First-principles data

With PBE, we obtain for a neutral As-site vacancy (site 2 of 4) in ordered Ga0.75Al0.25As [Pm] (32-atom cell, chemical potentials of the pure elements) a formation energy of 3.24 eV. Calculations on a (101)-oriented CsFe2As2 surface [I4/mmm] (7.2 Å slab) with PBE yield a magnetic moment of 0.64 μB per atom. Calculations on a neutral C-on-Si antisite defect in Si4Ge3C [P-43m] (periodic cell with 32 atoms) with PBE yield a largest shift of a host atom of 0.361 Å. With WC, we obtain for a (11-20)-oriented ordered GeS0.2Se0.4Te0.4 surface [R3m] (6.0 Å slab) an ionization energy of 4.98 eV. Calculations on a (010)-oriented ordered Sc0.5Al0.5N surface [Pmmn] (4.4 Å slab) with LDA yield an electron affinity of 2.77 eV. Calculations on a neutral Li-on-Si antisite defect (next to 3 Li and 4 Si) in Li2ZnSi3 [Cm] (24-atom cell, chemical potentials of the pure elements) with PET-OMAD-S (machine-learned potential) yield a formation energy of 0.32 eV. As measured, undoped GeBi4Te7 (P-3m1) has a band gap of 0.21 eV (electrical resistivity). With vdW-DF, we obtain for As substituting for Te (site 2 of 4) in GeBi4Te7 [P-3m1] (4.76% As-doped) a calculated widest gap near the Fermi level of 0.531 eV and a calculated gap between filled and empty levels of 0.000 eV. Calculations on Bi substituting for Zr in Ba2ZrSnO6 [P4/mmm] (1 of 4 replaced) with HSE06 yield a calculated gap between filled and empty levels of 0.000 eV.